DFT results

At the r2SCAN+rVV10 level, Zr2CO (R-3m) (at 6 GPa) shows a density of states within about 0.2 eV of the Fermi energy of 0.276 states/eV per atom, a Fermi-surface average of vF of 6.924 10⁵ m/s, a ħω_p (directional average) of 6.134 eV, a basal-plane Drude plasma energy ħω_p of 6.993 eV, a Drude plasma energy ħω_p along the c axis of 3.884 eV and a (ρλ)_avg over directions of 11.49 10⁻¹⁶ Ω m².
At the PBEsol level, YCuSn (P4/nmm, #129) shows a density of states within about 0.2 eV of the Fermi energy of 0.326 states/eV per atom, a modulus of rigidity (Hill average) of 40.48 GPa, a polycrystalline Young's modulus (Hill) of 104.4 GPa, an elastic stiffness c11 of 140.9 GPa, an elastic stiffness c12 of 40.82 GPa and an elastic stiffness c13 of 60.14 GPa.
According to rSCAN, In3Pb (Pm-3m, #221) (remark: doubtful) has a density of states within about 0.2 eV of the Fermi energy of 0.384 states/eV per atom and a Fermi-surface average of vF of 10.65 10⁵ m/s.
According to LDA, Zr2NbVN4 (P3m1, #156) (remark: doubtful: the average over energy may be far from the value at the Fermi level itself, and can even change the other way) has a density of states within about 0.2 eV of the Fermi energy of 0.418 states/eV per atom.
At the PBEsol level, CaPdAuP2 (I-4m2, #119) shows a density of states within about 0.2 eV of the Fermi energy of 0.246 states/eV per atom, a modulus of rigidity (Hill average) of 35.65 GPa, a polycrystalline Young's modulus (Hill) of 96.50 GPa, an elastic stiffness c11 of 163.1 GPa, an elastic stiffness c12 of 61.58 GPa and an elastic stiffness c13 of 95.01 GPa.
According to HSE12, Pt2Ge (I4/mmm, #139) has a density of states within about 0.2 eV of the Fermi energy of 0.202 states/eV per atom and a Fermi-surface average of vF of 13.31 10⁵ m/s.
According to rev-vdW-DF2, VPd2Au (P4/mmm) has a density of states within about 0.2 eV of the Fermi energy of 0.876 states/eV per atom and a Fermi-surface average of vF of 4.120 10⁵ m/s.
According to r2SCAN+rVV10, ZrTi2SSe5 (Cm, #8) has a density of states within about 0.2 eV of the Fermi energy of 0.104 states/eV per atom.
At the HSE06 level, rock-salt gallium arsenide shows a density of states within about 0.2 eV of the Fermi energy of 0.448 states/eV per atom and a Fermi-surface average of vF of 11.23 10⁵ m/s.
At the LDA level, Ta2RhCo (P4/mmm, #123) shows a density of states within about 0.2 eV of the Fermi energy of 0.873 states/eV per atom.
According to PBEsol, Co2PtNi (I4/mmm) (-3% biaxial strain in the (100) plane, other dimensions held) has a density of states within about 0.2 eV of the Fermi energy of 1.050 states/eV per atom, a Fermi-surface average of vF of 3.130 10⁵ m/s, a spin polarization near the Fermi level of -63.80 %, a largest on-site spin moment of 1.685 Bohr magnetons, a strain energy Es of 38.23 meV/atom and an average of the two in-plane principal stresses (tension taken as positive) of -18.93 GPa.
At the WC level, Zr5Zn (P4/mmm, #123) shows a density of states within about 0.2 eV of the Fermi energy of 1.327 states/eV per atom.
At the r2SCAN level, Ta2ZrWC3 (R3m) shows a density of states within about 0.2 eV of the Fermi energy of 0.369 states/eV per atom.
According to LDA, WNb2C3 (Amm2, #38) (at the lattice parameters of WMo2C3) has a density of states within about 0.2 eV of the Fermi energy of 0.581 states/eV per atom.
According to rSCAN, LaAgZn2 (Fm-3m, #225) has a density of states within about 0.2 eV of the Fermi energy of 0.400 states/eV per atom and a Fermi-surface average of vF of 4.899 10⁵ m/s.
At the r2SCAN level, TiNi2Ge (P6_3/mmc, #194) shows a density of states within about 0.2 eV of the Fermi energy of 0.686 states/eV per atom.
At the HSE06 level, TaW2CN2 (Cm) shows a density of states within about 0.2 eV of the Fermi energy of 0.265 states/eV per atom.
At the LDA level, AgNi2InSb (P3m1) (on the lattice of CoNi2InSb) shows a density of states within about 0.2 eV of the Fermi energy of 0.321 states/eV per atom.
According to r2SCAN+rVV10, ZrPt2Se6 (P-3m1, #164) (under 8 GPa pressure) has a density of states within about 0.2 eV of the Fermi energy of 0.143 states/eV per atom.
At the revTPSS level, ZnPSe (Pmn2_1, #31) (at the lattice parameters of CoPSe) shows a density of states within about 0.2 eV of the Fermi energy of 0.318 states/eV per atom.
At the PBEsol level, Pt3AuInSn (P3m1, #156) shows a density of states within about 0.2 eV of the Fermi energy of 0.414 states/eV per atom, a ħω_p (directional average) of 6.447 eV, a basal-plane Drude plasma energy ħω_p of 6.920 eV, a Drude plasma energy ħω_p along the c axis of 5.379 eV, a (ρλ)_avg over directions of 9.936 10⁻¹⁶ Ω m² and an in-plane ρλ product of 9.044 10⁻¹⁶ Ω m².
According to AM05, LuO3 (Cmcm) (+2% biaxial strain in the (001) plane) has a density of states within about 0.2 eV of the Fermi energy of 1.133 states/eV per atom.
According to PBEsol, W4MoC4 (I4/m, #87) (at the lattice parameters of Ta4MoC4) has a density of states within about 0.2 eV of the Fermi energy of 0.480 states/eV per atom.
According to r2SCAN, PdCu5 (P-62m, #189) (at the lattice parameters of PdZn5) has a density of states within about 0.2 eV of the Fermi energy of 0.356 states/eV per atom, a ħω_p (directional average) of 7.045 eV, a basal-plane Drude plasma energy ħω_p of 7.171 eV, a Drude plasma energy ħω_p along the c axis of 6.788 eV, a (ρλ)_avg over directions of 8.769 10⁻¹⁶ Ω m² and an in-plane ρλ product of 8.441 10⁻¹⁶ Ω m².
At the HSE06 level, IrCu8 (I4/mmm, #139) (-0.75% [110] uniaxial strain) shows a density of states within about 0.2 eV of the Fermi energy of 0.283 states/eV per atom, a strain energy Es of 0.139 meV/atom and an applied uniaxial stress (σ > 0 for tension) of -0.496 GPa.
According to r2SCAN, TiVMo2O6 (R3) (+3.6% biaxial strain in the (0001) plane, other dimensions held) (remark: doubtful: the cells may be in different spin or electronic states, so their differences needn't come from the stated change) has a density of states within about 0.2 eV of the Fermi energy of 0.291 states/eV per atom, a spin polarization near the Fermi level of 45.51 %, a largest on-site spin moment of 1.611 Bohr magnetons, a strain energy Es of 85.79 meV/atom and an average of the two in-plane principal stresses (tension taken as positive) of 12.32 GPa.
At the HSE06 level, ScCuGe (P-62m) shows a density of states within about 0.2 eV of the Fermi energy of 0.109 states/eV per atom.
At the r2SCAN level, Zr2Ni2Sn (Cmmm, #65) shows a density of states within about 0.2 eV of the Fermi energy of 0.578 states/eV per atom.
According to PBEsol, YTiNi4Ga2 (P-6m2, #187) (at the lattice parameters of YScNi4Ga2) has a density of states within about 0.2 eV of the Fermi energy of 0.756 states/eV per atom.
According to PBEsol, Ba3PdAs4 (Immm, #71) has a density of states within about 0.2 eV of the Fermi energy of 0.325 states/eV per atom, a modulus of rigidity (Hill average) of 21.37 GPa, a polycrystalline Young's modulus (Hill) of 56.05 GPa, a Hill-averaged Poisson ratio of 0.312, a polycrystalline longitudinal sound velocity of 3.676 km s⁻¹ and a polycrystalline transverse sound velocity of 1.923 km s⁻¹.
According to r2SCAN, LaYPd2 (Amm2, #38) has a density of states within about 0.2 eV of the Fermi energy of 0.637 states/eV per atom, a Fermi-surface average of vF of 4.595 10⁵ m/s, a ħω_p (directional average) of 4.229 eV and a (ρλ)_avg over directions of 14.45 10⁻¹⁶ Ω m².
According to WC, Hf2RuCu (Fm-3m) (+1.6% uniaxial strain along [110], other dimensions held) has a density of states within about 0.2 eV of the Fermi energy of 0.759 states/eV per atom and a Fermi-surface average of vF of 3.693 10⁵ m/s.